Simulation summary

| compound | functional | remark | result |
|---|---|---|---|
| HfS2 on ZnPS3 | r2SCAN+rVV10 with HSE06 band edges | this method failed a lab check: barrier for holes | VBO (ZnPS3 relative to HfS2) 0.121 eV |
| bilayer with HfS2 on top of BiI3 | r2SCAN+rVV10 with HSE06 band edges | this method failed a lab check: barrier for holes | VBO (BiI3 relative to HfS2) 0.0664 eV |
| bilayer with InOBr on top of PdSe2 | r2SCAN+rVV10 with HSE06 band edges | this method failed a lab check: barrier for holes | VBO (PdSe2 relative to InOBr) 2.00 eV |
| bilayer with HfS2 on top of WS2 | r2SCAN+rVV10 with HSE06 band edges | this method failed a lab check: barrier for holes | VBO (WS2 relative to HfS2) 1.02 eV |
| WSe2 on HgI2 | r2SCAN+rVV10 with HSE06 band edges | this method failed a lab check: barrier for holes | VBO (HgI2 relative to WSe2) -1.19 eV |
| bilayer with HfSe3 on top of WSeTe | r2SCAN+rVV10 with HSE06 band edges | unreliable, as it has next to no gap; this method failed a lab check: barrier for holes | VBO (WSeTe relative to HfSe3) 0.933 eV |
| CdPSe3 on WSeTe | r2SCAN+rVV10 with HSE06 band edges | this method failed a lab check: barrier for holes | VBO (WSeTe relative to CdPSe3) 1.57 eV |
| bilayer with InOBr on top of CdI2 | r2SCAN+rVV10 with HSE06 band edges | this method failed a lab check: barrier for holes | VBO (CdI2 relative to InOBr) 1.31 eV |
| bilayer with PtSeS on top of In2Se3-tet | r2SCAN+rVV10 with HSE06 band edges | this method failed a lab check: barrier for holes | VBO (In2Se3-tet relative to PtSeS) 1.17 eV |
| bilayer with BiITe on top of WSe2 | r2SCAN+rVV10 with HSE06 band edges | this method failed a lab check: barrier for holes | VBO (WSe2 relative to BiITe) 0.530 eV |
| bilayer with ZrSe2 on top of WSSe | r2SCAN+rVV10 with HSE06 band edges | this method failed a lab check: barrier for holes | VBO (WSSe relative to ZrSe2) 0.711 eV |
| MgPSe3 on MoSTe | r2SCAN+rVV10 with HSE06 band edges | this method failed a lab check: barrier for holes | VBO (MoSTe relative to MgPSe3) 1.87 eV |